* CuAlSO [P2/m]: DFT-LDA (remark: doubtful) relative permittivity ε$_{r}$ (electronic contribution, averaged over directions) 7.178, static refractive index n(0) averaged over directions 2.679
* MgAu$_{2}$S$_{4}$ [I4$_{1}$/a]: r²SCAN+D3(BJ) (remark: doubtful) relative permittivity ε$_{r}$ (electronic contribution, averaged over directions) 10.96, static refractive index n(0) averaged over directions 3.310
* Tl$_{4}$InBr$_{3}$I$_{2}$ [C2/m]: r2SCAN meta-GGA relative permittivity ε$_{r}$ (electronic contribution, averaged over directions) 4.996, static refractive index n(0) averaged over directions 2.235
* CdLuNO [Pmma], constrained to the MgLuNO lattice: r²SCAN+D4 (remark: doubtful) relative permittivity ε$_{r}$ (electronic contribution, averaged over directions) 5.497, static refractive index n(0) averaged over directions 2.345
* NaLi$_{2}$VS$_{2}$Se$_{2}$ [Cmm2]: DFT (PBEsol) relative permittivity ε$_{r}$ (electronic contribution, averaged over directions) 3.148, static refractive index n(0) averaged over directions 1.774
* CuInSnS$_{4}$ [I-4]: DFT (PBEsol) (remark: doubtful) relative permittivity ε$_{r}$ (electronic contribution, averaged over directions) 8.840, average κ$_{L}$ at 300 K 5.709 W/mK, in-plane (⊥ c) lattice thermal conductivity at 300 K 4.924 W/mK, lattice thermal conductivity in the c direction at 300 K 7.280 W/mK, orientation-averaged phonon thermal conductivity at 300 K for isotopically pure material 5.785 W/mK, static refractive index n(0) averaged over directions 2.973
* CsKScBiTe$_{4}$ [P2/m]: r2SCAN meta-GGA relative permittivity ε$_{r}$ (electronic contribution, averaged over directions) 8.422, static refractive index n(0) averaged over directions 2.902
* Ca$_{2}$Ti$_{2}$SnO$_{8}$ [C2/m]: DFT (PBEsol) relative permittivity ε$_{r}$ (electronic contribution, averaged over directions) 4.402, static refractive index n(0) averaged over directions 2.098
* RbIF6 [R-3], on the lattice of CsIF6: HLE16 relative permittivity ε$_{r}$ (electronic contribution, averaged over directions) 1.977, static refractive index n(0) averaged over directions 1.406, signed birefringence (n$_{ε}$ − n$_{ω}$) 0.021
* CsK$_{2}$Ac$_{3}$Te$_{6}$ [C2/m]: r2SCAN meta-GGA relative permittivity ε$_{r}$ (electronic contribution, averaged over directions) 5.081, static refractive index n(0) averaged over directions 2.254
* AgF$_{2}$H [P6$_{3}$/mmc]: DFT-LDA relative permittivity ε$_{r}$ (electronic contribution, averaged over directions) 2.507, static refractive index n(0) averaged over directions 1.583, signed birefringence (n$_{ε}$ − n$_{ω}$) 0.011
* Mg2Zn2SSe3 [Pmm2]: r2SCAN meta-GGA relative permittivity ε$_{r}$ (electronic contribution, averaged over directions) 5.057, static refractive index n(0) averaged over directions 2.249
* Fr$_{4}$ZnP$_{2}$ [R-3m]: DFT (PBEsol) (remark: doubtful) relative permittivity ε$_{r}$ (electronic contribution, averaged over directions) 6.048, static refractive index n(0) averaged over directions 2.459
* BaMg$_{8}$As$_{6}$ [R-3]: DFT (PBEsol) (remark: doubtful) relative permittivity ε$_{r}$ (electronic contribution, averaged over directions) 10.79, static refractive index n(0) averaged over directions 3.284
* Cs2Sn2O3 [R-3m]: DFT-LDA (remark: doubtful) relative permittivity ε$_{r}$ (electronic contribution, averaged over directions) 5.386, static refractive index n(0) averaged over directions 2.321
* Cs$_{2}$SeN$_{2}$ [R-3m]: DFT (PBEsol) (remark: doubtful) relative permittivity ε$_{r}$ (electronic contribution, averaged over directions) 5.724, static refractive index n(0) averaged over directions 2.393